Simulation summary

crystal	space group	case	method	result
FeN$_{2}$	Pnnm, #58	(0 1 0) slab, 11.4 Å slab	PBEsol	DOS near E$_{F}$ (about ±0.2 eV) 0.626 states/eV per atom
ZrAg$_{2}$In	P4mm, #99	-	HSE06	DOS near E$_{F}$ (about ±0.2 eV) 0.480 states/eV per atom; average v$_{F}$ 5.545 10⁵ m/s